First-principles data

Task: estimate the DFT (PBEsol) result for Ag7Zr6F31 (R-3) (-1% uniaxial strain along [11-20]).
Answer: energy difference ΔE with respect to the unstrained lattice 0.315 meV/atom and uniaxial stress (tension positive) -0.812 GPa

Q: What does SOGGA give for HgCd3Se2Te2 (R3m) (-3% biaxial strain in the (10-10) plane)?
A: The energy difference ΔE with respect to the unstrained lattice is 11.74 meV/atom and the ⟨σ∥⟩ (tension positive) is -1.930 GPa.

Q: What does r2SCAN meta-GGA give for Li2ZnTi3O8 (P213, cubic) (biaxial ε∥ = -0.8%, (001) plane)?
A: The energy difference ΔE with respect to the unstrained lattice is 0.778 meV/atom and the ⟨σ∥⟩ (tension positive) is -1.507 GPa.

Q: What does PET-MAD-S 1.6 (machine-learned potential) give for In3Ga4BSb8 (P3m1, trigonal) (uniaxial [11-20] strain of -2.4%)?
A: The energy difference ΔE with respect to the unstrained lattice is 3.730 meV/atom and the uniaxial stress (tension positive) is -1.669 GPa.

Task: estimate the SG4 result for Pt4Ag3Sn (I4/mmm, tetragonal) (+2.4% (110) biaxial strain, out-of-plane dimension fixed).
Answer: energy difference ΔE with respect to the unstrained lattice 22.36 meV/atom and ⟨σ∥⟩ (tension positive) 8.713 GPa

Q: What does MACE-MPA-0 (machine-learned potential) give for InAl3P4 (Amm2) (+2% biaxial strain in the (100) plane)?
A: The energy difference ΔE with respect to the unstrained lattice is 9.583 meV/atom and the ⟨σ∥⟩ (tension positive) is 3.427 GPa.

Task: estimate the PET-OMat-S+D3(BJ) (machine-learned potential) result for ordered Cd0.625Hg0.375S (P3m1, trigonal) (biaxial ε∥ = -1.6%, (11-20) plane).
Answer: energy difference ΔE with respect to the unstrained lattice 2.933 meV/atom and ⟨σ∥⟩ (tension positive) -1.122 GPa

Q: What does r2SCAN meta-GGA give for AuIn2 (Pnma, orthorhombic) (biaxial ε∥ = -2%, (001) plane) (remark: doubtful)?
A: The energy difference ΔE with respect to the unstrained lattice is 6.310 meV/atom.

Q: What does MACE-MPA-0+D3(BJ) (machine-learned potential) give for In5Ga2PSb6 (R3m, rhombohedral) (biaxial ε∥ = -1%, (0001) plane)?
A: The energy difference ΔE with respect to the unstrained lattice is 1.826 meV/atom and the ⟨σ∥⟩ (tension positive) is -0.933 GPa.

Task: estimate the rVV10 result for C6H16Al2Cl4N2 (P-1, triclinic) (uniaxial [010] strain of +1%).
Answer: energy difference ΔE with respect to the unstrained lattice 0.080 meV/atom and uniaxial stress (tension positive) 0.195 GPa

Task: estimate the DFT-LDA result for hexagonal BN (uniaxial [1-100] strain of -3.6%).
Answer: energy difference ΔE with respect to the unstrained lattice 31.88 meV/atom and uniaxial stress (tension positive) -32.62 GPa

Task: estimate the EAM (force field) result for Fe3Pd3Pt2Ni2 (Pm, monoclinic) (shear strain of +5.4% between the [100] and [010] directions).
Answer: energy difference ΔE with respect to the unstrained lattice 9.003 meV/atom and shearing stress (τ) 4.143 GPa

Q: What does r2SCAN+rVV10 give for ThZrTiO6 (Cm, monoclinic) ([100] axis strained by +1.6%, remaining dimensions unchanged)?
A: The energy difference ΔE with respect to the unstrained lattice is 2.816 meV/atom and the uniaxial stress (tension positive) is 3.969 GPa.

Task: estimate the PET-OMat-S (machine-learned potential) result for orthorhombic PbZrO3 (biaxial ε∥ = +2%, (001) plane).
Answer: energy difference ΔE with respect to the unstrained lattice 6.837 meV/atom and ⟨σ∥⟩ (tension positive) 3.444 GPa

Q: What does DFT (PBEsol) give for Cu2InGa4 (C2/m) (-1.5% biaxial strain in the (100) plane) (remark: doubtful)?
A: The energy difference ΔE with respect to the unstrained lattice is 2.505 meV/atom.

Q: What does PET-OMAD-S (machine-learned potential) give for Ba2Ag2Zn4GaPb (C2) (-0.8% uniaxial strain along [010])?
A: The energy difference ΔE with respect to the unstrained lattice is 0.188 meV/atom and the uniaxial stress (tension positive) is -0.306 GPa.